Relaxed structures from a DFT study of the As vacancy at the perfect screw dislocation in GaAs (F-43m)

They can include metastable forms and reference structures, such as a clean host or a free molecule. Learned potentials proposed many of the starting structures, and made any amorphous part.

The defect in the dipole's cell (As287Ga288, charge +2, net moment 1 μB), relaxed in r2SCAN:
575
Lattice="21.2493 -19.6576 2.0034 20.655 19.6576 -2.0062 0 0 16.0337" pbc="T T T"
Ga 30.115 10.256 -0.986
As 27.778 9.505 -0.772
Ga 13.836 6.894 -0.67
As 13.841 9.348 -0.737
As 25.453 6.263 -0.601
Ga 16.154 10.184 -0.595
Ga 23.123 10.269 -0.577
As 16.151 12.639 -0.557
Ga 25.433 13.563 -0.599
As 18.508 6.133 -0.505
Ga 20.813 6.981 -0.498
As 20.81 9.431 -0.534
As 23.117 12.722 -0.512
Ga 18.462 13.48 -0.476
Ga 18.528 3.684 -0.364
As 18.437 15.932 -0.328
Ga 20.739 16.784 -0.3
Ga 16.426 0.388 -0.038
Ga 40.732 0.401 0.024
As 20.657 19.231 -0.03
Ga 5.79 0.48 0.114
As 25.689 -3.665 0.388
Ga 14.126 -2.948 0.389
As 5.688 2.919 0.39
Ga 35.992 3.613 0.415
Ga 27.979 -2.828 0.521
As 33.672 2.742 0.568
Ga 8.003 3.689 0.627
As 11.859 -3.875 0.695
As 8.009 6.157 0.744
Ga 11.819 -6.287 0.77
As 30.397 -6.932 0.872
Ga 31.309 6.988 0.874
Ga 30.401 -9.411 0.958
As 10.336 9.398 0.997
As 31.302 9.436 0.966
As 9.466 -6.952 1.112
Ga 10.328 6.934 1.073
Ga 32.72 -6.156 1.195
As 32.699 -3.681 1.247
Ga 29.019 3.903 1.205
As 28.953 6.307 1.176
Ga 12.664 10.183 1.218
As 12.725 2.786 1.335
Ga 26.618 10.29 1.285
Ga 26.417 0.753 1.403
As 15.015 6.096 1.378
Ga 24.293 7.016 1.441
As 17.322 9.385 1.426
As 24.297 9.466 1.416
As 26.619 12.748 1.359
Ga 14.978 13.461 1.43
Ga 7.044 -2.766 1.526
As 26.657 3.113 1.499
Ga 15.024 3.639 1.523
As 21.984 6.176 1.519
Ga 17.326 6.932 1.475
Ga 19.633 10.225 1.472
As 19.624 12.677 1.523
Ga 21.935 13.518 1.517
As 4.743 -3.638 1.581
Ga 35.028 -2.912 1.575
Ga 21.988 3.73 1.644
As 10.714 -0.566 1.663
As 19.701 2.861 1.679
As 21.9 15.968 1.675
As 34.86 -0.476 1.912
Ga 12.945 0.372 1.923
As 17.503 -0.447 2.032
As 24.4 -0.374 2.026
Ga 2.281 0.435 2.004
Ga 19.786 0.419 1.979
Ga 37.195 0.368 2
As 6.961 -0.333 2.097
As 20.007 -16.807 2.291
Ga 22.311 -15.957 2.309
As 22.226 -3.674 2.319
Ga 17.573 -2.898 2.286
Ga 24.539 -2.844 2.334
Ga 30.637 0.743 2.316
As 22.283 -13.502 2.448
As 15.275 -3.745 2.41
As 37.158 2.81 2.378
Ga 4.533 3.723 2.411
Ga 17.633 -12.74 2.487
Ga 24.595 -12.672 2.526
As 17.625 -10.28 2.543
Ga 19.939 -9.442 2.499
As 19.932 -6.979 2.454
Ga 15.286 -6.198 2.542
Ga 22.242 -6.141 2.463
As 15.315 -13.579 2.576
As 24.591 -10.21 2.561
As 26.904 -6.915 2.631
Ga 10.614 -2.911 2.614
Ga 26.904 -9.381 2.7
As 29.256 -3.562 2.671
As 9.175 3.011 2.729
Ga 32.499 3.668 2.709
Ga 12.98 -9.463 2.752
As 12.976 -7.016 2.771
Ga 29.227 -6.103 2.826
As 32.483 6.121 2.808
Ga 30.118 10.251 3.029
Ga 9.077 0.606 3.072
As 30.131 2.97 3.139
As 11.522 6.107 3.144
As 33.912 -7.018 3.207
Ga 8.293 -6.095 3.184
Ga 11.522 3.64 3.236
Ga 31.609 -2.837 3.273
Ga 13.837 6.921 3.338
Ga 27.795 7.007 3.258
As 13.83 9.382 3.269
As 27.789 9.461 3.258
As 8.318 -3.627 3.361
As 25.473 6.195 3.44
Ga 16.148 10.198 3.411
Ga 23.117 10.26 3.436
As 16.141 12.653 3.446
Ga 25.427 13.552 3.402
As 18.497 6.121 3.503
Ga 20.803 6.97 3.516
As 20.804 9.421 3.475
As 23.113 12.712 3.494
Ga 18.453 13.49 3.533
As 36.208 -3.742 3.566
Ga 3.546 -2.833 3.644
As 16.213 2.815 3.587
Ga 18.516 3.669 3.648
Ga 25.441 3.746 3.551
Ga 38.514 -2.901 3.69
As 23.154 2.917 3.682
As 18.423 15.944 3.679
Ga 20.726 16.792 3.711
As 38.433 -0.452 3.944
As 3.387 -0.396 3.989
As 20.962 -0.422 4.002
Ga 33.734 0.33 4.045
Ga 16.258 0.378 3.973
Ga 40.733 0.399 3.999
Ga 23.213 0.491 3.969
As 20.634 19.239 3.985
As 31.433 -0.563 4.145
As 13.935 -0.48 4.074
Ga 5.654 0.436 4.076
As 23.479 -16.775 4.289
Ga 18.819 -16.003 4.323
As 18.741 -3.724 4.304
Ga 21.036 -2.872 4.284
Ga 14.078 -2.924 4.394
As 5.71 2.903 4.399
Ga 35.965 3.619 4.444
As 18.797 -13.546 4.472
As 25.761 -13.48 4.537
Ga 21.111 -12.706 4.461
As 21.101 -10.247 4.507
As 16.456 -7.019 4.532
As 23.398 -6.956 4.501
Ga 18.763 -6.181 4.451
As 25.684 -3.657 4.459
Ga 14.16 -12.756 4.628
Ga 16.462 -9.474 4.564
Ga 23.417 -9.422 4.55
Ga 25.717 -6.162 4.606
As 33.648 2.768 4.621
Ga 28.075 -12.667 4.711
As 14.15 -10.306 4.705
As 28.078 -10.212 4.724
As 11.746 -3.661 4.68
Ga 28.075 -3.374 4.719
Ga 7.996 3.827 4.688
Ga 11.762 -6.144 4.772
As 7.987 6.249 4.769
As 30.416 -6.974 4.881
Ga 31.29 6.922 4.89
Ga 30.405 -9.437 4.951
As 10.339 9.407 5.01
As 31.287 9.385 4.972
As 9.454 -6.946 5.131
Ga 10.333 6.947 5.08
Ga 32.763 -6.252 5.203
As 32.784 -3.826 5.244
As 28.973 6.094 5.197
Ga 29.022 3.609 5.326
Ga 12.664 10.188 5.252
Ga 26.606 10.289 5.285
As 12.717 2.735 5.373
As 15.007 6.077 5.38
Ga 24.29 6.997 5.448
As 17.318 9.382 5.428
As 24.293 9.45 5.421
As 26.602 12.739 5.366
Ga 7.062 -2.81 5.5
As 26.681 2.833 5.514
Ga 15.021 3.613 5.538
As 21.979 6.167 5.529
Ga 17.318 6.924 5.483
Ga 19.631 10.225 5.477
As 19.627 12.68 5.524
Ga 14.982 13.457 5.45
Ga 21.939 13.523 5.521
As 4.748 -3.654 5.58
Ga 35.064 -2.929 5.587
Ga 9.041 0.552 5.677
As 19.697 2.856 5.686
Ga 21.987 3.722 5.679
As 21.911 15.977 5.674
As 35.046 -0.485 5.931
As 17.496 -0.46 5.975
As 6.833 -0.391 6.027
As 24.323 -0.444 6.015
Ga 2.275 0.436 6.045
Ga 19.77 0.411 5.951
Ga 37.315 0.37 5.997
Ga 12.848 0.33 6.137
As 19.999 -16.812 6.291
Ga 22.304 -15.968 6.309
As 22.186 -3.704 6.33
Ga 17.557 -2.908 6.279
Ga 26.475 0.541 6.294
As 15.261 -3.762 6.389
Ga 24.487 -2.89 6.426
As 37.179 2.808 6.378
Ga 4.528 3.719 6.393
As 22.281 -13.513 6.454
Ga 17.624 -12.743 6.5
Ga 24.593 -12.682 6.535
Ga 19.931 -9.451 6.512
As 19.916 -6.993 6.469
Ga 15.276 -6.216 6.537
Ga 22.224 -6.163 6.485
As 15.308 -13.578 6.602
As 17.618 -10.285 6.558
As 24.583 -10.226 6.571
Ga 12.961 -9.487 6.727
Ga 26.903 -9.427 6.705
As 12.958 -7.032 6.718
As 26.903 -6.966 6.651
As 9.17 2.864 6.661
As 29.304 -3.784 6.794
Ga 10.61 -3.015 6.827
Ga 32.453 3.629 6.77
As 32.463 6.096 6.839
Ga 29.25 -6.247 6.873
Ga 30.108 10.228 7.029
As 10.697 -0.591 7.088
As 31.681 -0.559 7.149
As 11.505 6.099 7.149
Ga 8.269 -6.107 7.202
Ga 31.656 -2.97 7.205
Ga 11.476 3.637 7.211
Ga 27.79 6.992 7.21
As 27.78 9.444 7.235
As 33.914 -7.014 7.261
As 30.145 2.834 7.344
Ga 13.834 6.891 7.343
As 13.84 9.346 7.272
As 8.273 -3.652 7.399
As 25.48 6.147 7.417
Ga 16.152 10.184 7.419
Ga 23.12 10.265 7.437
Ga 25.429 13.563 7.412
As 18.503 6.13 7.51
Ga 20.808 6.977 7.524
As 20.806 9.428 7.481
As 16.152 12.638 7.454
As 23.114 12.72 7.501
Ga 18.461 13.482 7.539
As 36.215 -3.748 7.595
Ga 3.56 -2.824 7.644
As 16.234 2.818 7.602
Ga 25.483 3.689 7.581
Ga 38.515 -2.901 7.712
As 23.168 2.878 7.687
Ga 18.525 3.68 7.658
As 18.44 15.935 7.684
Ga 20.74 16.789 7.714
As 38.436 -0.453 7.989
As 3.485 -0.382 7.999
As 20.89 -0.432 8.01
As 27.849 -0.447 8.023
Ga 33.811 0.318 7.961
Ga 16.422 0.384 7.975
Ga 23.16 0.438 8
Ga 40.723 0.402 8.024
As 20.657 19.237 7.973
As 14.186 -0.504 8.06
Ga 5.789 0.479 8.129
As 23.471 -16.772 8.298
Ga 18.827 -15.996 8.33
As 18.71 -3.727 8.312
Ga 21.005 -2.88 8.295
Ga 14.12 -2.954 8.403
As 5.687 2.918 8.406
Ga 35.991 3.619 8.443
As 18.803 -13.543 8.478
As 25.761 -13.483 8.549
Ga 21.113 -12.708 8.466
As 21.101 -10.252 8.514
As 16.434 -7.018 8.543
As 23.399 -6.968 8.508
Ga 18.743 -6.183 8.461
As 25.677 -3.699 8.465
Ga 30.037 0.559 8.461
Ga 14.134 -12.749 8.644
Ga 16.445 -9.475 8.574
Ga 23.413 -9.425 8.56
Ga 25.714 -6.16 8.611
Ga 27.98 -2.885 8.591
As 33.689 2.746 8.623
Ga 8.002 3.685 8.645
As 14.123 -10.287 8.716
As 11.853 -3.884 8.71
Ga 28.069 -12.652 8.758
As 28.077 -10.203 8.756
Ga 11.811 -6.3 8.786
As 8.009 6.151 8.764
As 30.432 -7.004 8.931
Ga 31.295 6.964 8.901
Ga 30.417 -9.462 8.986
As 10.341 9.379 9.034
As 31.294 9.418 8.986
As 9.46 -6.975 9.127
Ga 10.33 6.92 9.1
Ga 32.743 -6.181 9.236
As 28.945 6.263 9.209
Ga 12.673 10.156 9.241
As 32.741 -3.706 9.323
Ga 28.964 3.846 9.279
Ga 26.616 10.283 9.278
As 12.723 2.785 9.354
As 15.013 6.093 9.393
Ga 24.302 6.986 9.435
As 17.32 9.384 9.441
As 24.3 9.444 9.412
As 26.617 12.742 9.362
Ga 7.042 -2.767 9.541
Ga 15.024 3.636 9.54
As 21.986 6.161 9.528
Ga 17.323 6.93 9.49
Ga 19.631 10.226 9.486
As 19.623 12.679 9.537
Ga 14.992 13.442 9.454
Ga 21.933 13.522 9.528
As 4.74 -3.637 9.595
Ga 35.063 -2.931 9.611
As 26.675 2.899 9.581
As 10.715 -0.569 9.679
As 19.702 2.855 9.695
Ga 21.997 3.711 9.675
As 21.9 15.972 9.69
Ga 12.947 0.371 9.94
Ga 26.598 0.44 9.947
As 34.969 -0.485 9.952
As 24.335 -0.404 10.018
Ga 2.281 0.438 10.014
Ga 19.768 0.412 10.006
Ga 37.271 0.381 10.024
As 17.488 -0.453 10.051
As 6.958 -0.334 10.113
As 20.005 -16.807 10.3
Ga 22.309 -15.957 10.322
As 22.182 -3.7 10.329
Ga 17.561 -2.903 10.304
As 15.265 -3.751 10.426
Ga 24.472 -2.845 10.387
As 37.187 2.821 10.392
Ga 4.533 3.725 10.427
As 22.282 -13.503 10.464
Ga 17.63 -12.741 10.506
Ga 24.593 -12.674 10.543
Ga 19.931 -9.449 10.517
As 19.916 -6.992 10.471
Ga 22.223 -6.156 10.484
As 15.315 -13.577 10.6
As 17.619 -10.284 10.561
As 24.59 -10.214 10.579
Ga 15.278 -6.204 10.56
Ga 10.614 -2.914 10.629
Ga 26.904 -9.383 10.718
As 26.91 -6.923 10.656
As 29.274 -3.643 10.685
As 9.175 3.008 10.747
Ga 32.504 3.668 10.734
Ga 12.97 -9.472 10.769
As 12.969 -7.025 10.788
Ga 29.239 -6.121 10.842
As 32.486 6.125 10.836
Ga 30.003 0.658 11
Ga 30.118 10.263 11.04
Ga 9.076 0.603 11.088
As 33.933 -7.052 11.235
Ga 8.291 -6.099 11.194
As 11.522 6.103 11.171
Ga 27.772 7.052 11.25
As 30.141 3.062 11.252
Ga 11.522 3.636 11.258
As 13.835 9.369 11.294
As 27.782 9.495 11.261
As 8.317 -3.63 11.374
Ga 31.6 -2.92 11.35
As 25.467 6.202 11.438
Ga 13.841 6.911 11.36
Ga 16.153 10.189 11.432
Ga 23.119 10.261 11.431
Ga 25.428 13.553 11.409
Ga 25.467 3.753 11.546
As 18.499 6.121 11.516
Ga 20.807 6.968 11.523
As 20.806 9.421 11.484
As 16.149 12.644 11.472
As 23.114 12.713 11.5
As 36.238 -3.763 11.593
As 16.213 2.815 11.604
Ga 18.459 13.486 11.553
Ga 38.537 -2.904 11.713
Ga 3.545 -2.83 11.659
As 23.173 2.9 11.694
Ga 18.518 3.668 11.662
As 18.432 15.94 11.704
Ga 20.733 16.792 11.732
As 27.91 -0.339 11.925
As 38.485 -0.453 11.967
As 3.384 -0.393 12.003
As 20.952 -0.421 12.023
Ga 16.259 0.379 11.996
Ga 40.77 0.404 12.019
Ga 23.216 0.458 11.988
As 20.645 19.24 12.014
As 13.937 -0.479 12.094
Ga 5.652 0.438 12.091
Ga 33.95 0.382 12.053
As 23.479 -16.772 12.303
Ga 18.84 -15.993 12.34
As 18.73 -3.725 12.323
Ga 21.021 -2.87 12.298
As 31.713 -0.568 12.254
As 25.693 -3.644 12.435
Ga 14.081 -2.922 12.414
As 5.709 2.905 12.416
As 18.807 -13.538 12.488
Ga 21.118 -12.699 12.477
As 21.105 -10.241 12.522
As 16.453 -7.017 12.55
As 23.408 -6.947 12.51
Ga 18.759 -6.18 12.468
Ga 27.994 -2.78 12.518
Ga 36.013 3.646 12.456
As 25.761 -13.478 12.554
Ga 14.159 -12.748 12.647
Ga 16.462 -9.47 12.581
Ga 23.418 -9.408 12.565
Ga 25.718 -6.11 12.607
As 33.707 2.798 12.626
Ga 28.074 -12.666 12.729
As 14.151 -10.3 12.724
As 28.076 -10.211 12.742
As 11.748 -3.656 12.697
Ga 7.996 3.828 12.705
Ga 11.763 -6.139 12.787
As 7.987 6.251 12.786
As 30.412 -6.971 12.904
Ga 31.298 6.972 12.898
Ga 30.4 -9.432 12.977
As 10.335 9.418 13.034
As 31.296 9.425 12.988
As 9.455 -6.936 13.145
Ga 10.329 6.954 13.102
Ga 32.768 -6.303 13.222
As 28.955 6.243 13.215
As 32.811 -3.884 13.282
Ga 28.932 3.808 13.277
Ga 12.667 10.177 13.274
Ga 26.603 10.312 13.294
As 12.72 2.735 13.393
As 15.011 6.076 13.403
Ga 24.278 7.034 13.433
As 17.324 9.379 13.448
As 24.289 9.478 13.424
As 26.602 12.757 13.38
Ga 7.063 -2.808 13.514
As 21.98 6.174 13.537
Ga 17.324 6.923 13.499
Ga 19.637 10.223 13.492
As 19.632 12.677 13.544
Ga 14.982 13.448 13.472
Ga 21.945 13.519 13.536
As 4.748 -3.653 13.593
Ga 35.086 -2.956 13.604
As 26.638 2.965 13.567
Ga 15.024 3.613 13.557
Ga 9.04 0.552 13.693
As 19.701 2.861 13.7
Ga 21.992 3.725 13.667
As 21.915 15.973 13.694
Ga 26.696 0.527 13.837
As 35.16 -0.504 13.94
As 17.505 -0.454 14.001
As 6.831 -0.39 14.042
As 24.421 -0.37 14.012
Ga 19.781 0.416 13.972
Ga 37.403 0.381 14.028
Ga 2.283 0.437 14.068
Ga 12.85 0.332 14.157
As 20.015 -16.806 14.309
Ga 22.315 -15.96 14.328
As 22.203 -3.681 14.336
Ga 17.565 -2.901 14.301
As 15.268 -3.753 14.41
Ga 24.494 -2.818 14.362
As 37.206 2.815 14.393
Ga 4.531 3.725 14.411
As 22.289 -13.504 14.471
Ga 17.642 -12.726 14.516
Ga 19.941 -9.436 14.527
As 19.928 -6.978 14.483
Ga 22.236 -6.141 14.489
As 15.328 -13.556 14.616
Ga 24.599 -12.669 14.552
As 17.629 -10.27 14.573
As 24.588 -10.212 14.585
As 26.9 -6.935 14.646
Ga 15.284 -6.205 14.555
Ga 12.971 -9.465 14.742
Ga 26.905 -9.399 14.716
As 12.966 -7.014 14.735
As 29.218 -3.647 14.659
As 9.17 2.866 14.678
Ga 32.494 3.68 14.738
Ga 29.214 -6.117 14.832
Ga 10.614 -3.01 14.844
As 31.693 -0.597 14.784
As 32.478 6.136 14.839
As 10.698 -0.587 15.106
Ga 8.272 -6.097 15.217
Ga 31.567 -3.016 15.157
As 30.136 3.003 15.215
Ga 11.476 3.639 15.228
As 11.507 6.102 15.165
Ga 27.772 7.072 15.234
As 33.915 -7.03 15.286
As 8.276 -3.644 15.416
Ga 25.434 3.837 15.518
As 36.216 -3.757 15.622
As 16.237 2.822 15.621
Ga 38.517 -2.905 15.733
Ga 3.564 -2.826 15.662
As 23.168 2.92 15.696
As 27.847 -0.386 15.936
Ga 33.828 0.329 15.853
As 38.448 -0.459 16.037
As 3.488 -0.384 16.022
As 20.941 -0.41 16.029
Ga 23.219 0.472 15.956
Ga 30.035 0.687 15.958
As 14.189 -0.5 16.08
As 23.475 -16.769 16.319
Ga 18.849 -15.986 16.35
As 18.736 -3.711 16.332
Ga 21.037 -2.861 16.305
As 18.814 -13.534 16.495
Ga 21.123 -12.697 16.483
As 21.11 -10.241 16.53
As 23.409 -6.949 16.518
Ga 18.759 -6.169 16.476
As 25.764 -13.476 16.565
Ga 16.459 -9.46 16.591
Ga 23.421 -9.41 16.574
As 16.449 -7.004 16.56
Ga 25.722 -6.132 16.609
Ga 14.152 -12.725 16.655
As 14.136 -10.266 16.73
Ga 28.071 -12.641 16.773
As 28.074 -10.187 16.765
